Simulation summary

We ran r2SCAN on the (11-20) surface of BaSrRhGe (R3m) (film 6.5 angstroms in thickness) and found that its density of states within about 0.2 eV of the Fermi energy is 0.775 states/eV per atom.
When a neutral O interstitial (O_{i}) in MgV2O2F6 (C2) (cell size N_atoms = 33) is calculated with LDA (remark: doubtful), the computed largest spacing between adjacent energy levels near the Fermi level is 1.377 eV.
When neutral Ga on the As site (Ga_{As}) (site 3 of 3) in Ga6AlAs7 (R3) (cell size N_atoms = 42) is calculated with r2SCAN, the average outward relaxation of the first-neighbor shell around the defect is -0.022 Å and the greatest distance moved by any host atom is 0.044 Å.
When the (11-20) surface of NiCuAl3 (R3m) (film 6.9 angstroms in thickness) is calculated with HSE06 (remark: doubtful: it includes the strain energy of another functional's geometry), the surface energy γ is 1.39 J m⁻².
When the (110) surface of FeAuZn (P4/nmm) (8.3 Å film) is calculated with HSE06, the density of states within about 0.2 eV of the Fermi energy is 0.273 states/eV per atom, the spin polarisation near the Fermi level is 8.43 % and the largest single-site spin moment (m_max) is 3.228 μB.
We ran PBEsol on a Se dopant on a Te site (Se_{Te}) in RbK2TeH (P4/mmm) (substituted fraction x = 1/8) and found that its substitutional energy is 0.01 eV.
When a neutral Mg vacancy (next to 1 Ga, 10 Mg and 1 Sn) in Mg14GaSn (P-6m2) (32-atom cell, from the pure elements) is calculated with HSE06 (remark: doubtful: it includes the strain energy of another functional's geometry), the formation energy E_f is 0.69 eV.
When a neutral Br interstitial (Br_{i}) in Cs2NbBr2I4 (I4/mmm) (vs. pure elements, 36 atoms/cell) is calculated with PET-OMAD-S (machine-learned potential), the formation energy E_f is -0.14 eV.
When the (10-10) surface of Sc3Pt2 (P-3m1) (film 3.9 angstroms in thickness) is calculated with SCAN+rVV10, the density of states within about 0.2 eV of the Fermi energy is 1.194 states/eV per atom.
We ran PBEsol on a Ge dopant on a N site (Ge_{N}) in antiperovskite Sr3NBi (substituted fraction x = 1/7) and found that its substitutional energy is 2.99 eV.
When Ru2Rh3Pt4 (C2/m) is calculated with PBEsol, the Debye temperature from elastic wave velocities is 410.4 K.
We ran GW (G0W0 from PBEsol) on a Sb dopant on a Bi site (Sb_{Bi}) in CsLiTlBi (R3m) (substituted fraction x = 1/8) and found that its computed largest spacing between adjacent energy levels near the Fermi level is 0.698 eV and its computed occupied-unoccupied gap is 0.698 eV.